Relaxed structures from a DFT study of the reaction Ni(CO)4* → Ni(CO)3* + CO* on Si-terminated NiSi2(111) precovered with 5.2 CO per nm²

They can include metastable forms and reference structures, such as a clean host or a free molecule. Learned potentials proposed many of the starting structures, and made any amorphous part.

A slab (C6Ni36O6Si72), relaxed in rev-vdW-DF2 with the first 54 atoms held:
120
Lattice="11.5344 0 0 -5.7672 9.9891 0 0 0 30" pbc="T T F"
Si 0 2.22 6
Si 3.845 2.22 6
Si 7.69 2.22 6
Si -1.922 5.55 6
Si 1.922 5.55 6
Si 5.767 5.55 6
Si -3.845 8.879 6
Si 0 8.879 6
Si 3.845 8.879 6
Ni 1.922 1.11 6.785
Ni 5.767 1.11 6.785
Ni 9.612 1.11 6.785
Ni 0 4.44 6.785
Ni 3.845 4.44 6.785
Ni 7.69 4.44 6.785
Ni -1.922 7.769 6.785
Ni 1.922 7.769 6.785
Ni 5.767 7.769 6.785
Si 0 0 7.57
Si 3.845 0 7.57
Si 7.69 0 7.57
Si -1.922 3.33 7.57
Si 1.922 3.33 7.57
Si 5.767 3.33 7.57
Si -3.845 6.659 7.57
Si 0 6.659 7.57
Si 3.845 6.659 7.57
Si 1.922 1.11 9.139
Si 5.767 1.11 9.139
Si 9.612 1.11 9.139
Si 0 4.44 9.139
Si 3.845 4.44 9.139
Si 7.69 4.44 9.139
Si -1.922 7.769 9.139
Si 1.922 7.769 9.139
Si 5.767 7.769 9.139
Ni 0 0 9.924
Ni 3.845 0 9.924
Ni 7.69 0 9.924
Ni -1.922 3.33 9.924
Ni 1.922 3.33 9.924
Ni 5.767 3.33 9.924
Ni -3.845 6.659 9.924
Ni 0 6.659 9.924
Ni 3.845 6.659 9.924
Si 0 2.22 10.709
Si 3.845 2.22 10.709
Si 7.69 2.22 10.709
Si -1.922 5.55 10.709
Si 1.922 5.55 10.709
Si 5.767 5.55 10.709
Si -3.845 8.879 10.709
Si 0 8.879 10.709
Si 3.845 8.879 10.709
Si 7.723 0.013 12.274
Si -1.88 3.309 12.274
Si 1.956 3.3 12.29
Si 5.789 3.3 12.281
Si 0.047 6.646 12.275
Si 3.855 6.639 12.279
Si 7.701 6.63 12.27
Si -1.889 9.969 12.286
Si 5.748 9.98 12.286
Ni -1.887 5.523 13.025
Ni 1.953 5.527 13.044
Ni -3.874 8.871 12.997
Ni 0.037 2.199 13.094
Ni 3.878 2.174 13.088
Ni 7.729 2.234 13.065
Ni 5.779 5.518 13.052
Ni 3.826 8.843 13.11
Ni 0.079 8.877 13.065
Si -1.899 7.77 13.667
Si 7.729 4.451 13.85
Si 5.765 7.731 13.846
Si 1.953 1.081 13.909
Si 5.825 1.105 13.92
Si 9.631 1.099 13.857
Si 0.029 4.438 13.867
Si 3.865 4.395 13.852
Si 1.921 7.713 13.973
Si -3.865 8.819 15.312
Si 1.971 5.515 15.447
Si 5.793 5.49 15.419
Si -1.86 5.55 15.393
Si 3.918 2.102 15.509
Si 0.021 2.226 15.487
Si 7.748 2.334 15.454
Si 0.084 8.897 15.462
Si 3.814 8.876 15.478
Ni -1.879 7.837 15.869
Ni 3.877 4.353 16.133
Ni 1.942 0.993 16.245
Ni 9.649 1.123 16.162
Ni 0.052 4.453 16.191
Ni 7.768 4.547 16.188
Ni 5.778 7.735 16.157
Ni 5.886 1.123 16.301
Ni 1.922 7.652 16.439
Si 7.788 0.083 16.934
Si 1.962 3.268 16.875
Si 3.923 6.555 16.904
Si 5.766 9.944 16.875
Si -1.879 3.36 17
Si 5.851 3.404 16.982
Si -3.757 6.729 17.004
Si -0.171 6.652 17.025
Si -2.363 9.559 17.401
C -2.309 7.699 17.829
C 5.011 0.563 18
C 1.951 8.604 18.171
O -1.194 7.054 18.394
C 2.025 3.305 18.709
C 3.996 6.166 18.71
C 5.557 9.862 18.702
O 5.298 0.787 19.135
O 1.945 8.339 19.325
O 4.021 5.953 19.842
O 5.451 9.789 19.849
O 2.08 3.347 19.862
